Simulation summary

gas-phase dissociative electron attachment e⁻ + NiCp(OH) → Ni(OH)⁻ + Cp by r2SCAN-D4//ωB97X-D3(BJ) (remark: not checked against measurements; a ground state's spin is unsure) => thermochemical threshold energy at 0 K 2.50 eV